At the PET-OMat-S (machine-learned potential) level, AlSc₄As₃Se₃ (Pmm2, #25) shows a formation enthalpy of -1.01 eV per atom.
According to HISS, a (110) slab of AuNiTi₂ (P4mm, #99) (8.9 Å film) has a theoretical electronic band gap of 0.00 eV.